Measurements on PbC2O4 (P-1) find a formation enthalpy of -851.4 kJ/mol (298 K). Calculations on monoclinic lead oxalate in C2/c with rVV10 yield an E_form of -1.35 eV/atom.
Calculations on CdBe3S2Te2 in Pm with PET-MAD-S 1.6 (machine-learned potential) yield an E_form of -0.71 eV/atom.
With mBEEF, we obtain for Y2AgCu3 in P4mm (remark: doubtful: it includes the strain energy of another functional's geometry) an E_form of -0.24 eV/atom.
As measured, Mo2N (phase not stated) has a formation enthalpy of -0.282 eV/atom (298.15 K, combustion calorimetry). Calculations on Mo2N in Pmmn with r2SCAN yield an E_form of -0.36 eV/atom.
Calculations on LuTaO4 in I41/a with BLYP yield an E_form of -3.43 eV/atom.
With r2SCAN, we obtain for rhombohedral AlPt3Zr2 in R-3m an E_form of -1.05 eV/atom.
With PBEsol, we obtain for Hf2MnRh in P4/mmm an E_form of -0.61 eV/atom.
Calculations on cubic In2Cu6N in Fm-3m with HSE06 yield an E_form of 0.23 eV/atom.
Calculations on orthorhombic Zn3BeS2Se2 in Cmm2 with AM05 (remark: doubtful: it includes the strain energy of another functional's geometry) yield an E_form of -0.73 eV/atom.
With LDA, we obtain for MgAg2SnSe4 in I-4 (remark: doubtful: it includes the strain energy of another functional's geometry) an E_form of -0.43 eV/atom.
Calculations on orthorhombic ZrLi2GeN2O2 in Pmm2 with r2SCAN yield an E_form of -1.60 eV/atom.
Calculations on trigonal Mo2TaSiC4 in P3m1 with HSE06 (remark: doubtful: it includes the strain energy of another functional's geometry) yield an E_form of 0.23 eV/atom.